First-principles data

Formula; Space group; Functional; Remark; E_f [eV per atom]
Mg4Zn3O7; Cm; PBE+D3; doubtful: it includes the strain energy of another functional's geometry; -2.1
ordered Mg0.5Cd0.25Zn0.25Se; C2/m; DFT (PBE); -; -0.8
NdV8Pd4; I4/mmm; DFT (PBE); -; -0.1
Pb2SnTi3O9; P4/mmm; DFT (PBEsol); -; -2.4
GeBi2Se2Te2; R3m; PET-MAD-S 1.6 (machine-learned potential); -; 0.0
ordered Mg0.5Zn0.5Ag3; P4/mmm; DFT-LDA; doubtful: it includes the strain energy of another functional's geometry; -0.1
ordered W0.25Mo0.75Se2; Pm; DFT-LDA; -; -0.6
perovskite KMgF3; -; DFT (PBEsol); -; -3.3
ordered W0.75Mo0.25Si2; P2/m; r2SCAN meta-GGA; -; -0.3
Ca3Ru2; P4132; DFT (PBEsol); -; 0.3
ZrNiAl; P-62m; DFT (PBE); -; -0.7
Y3Fe8Ga3Sn; P6_3mc; DFT (PBE); -; -0.3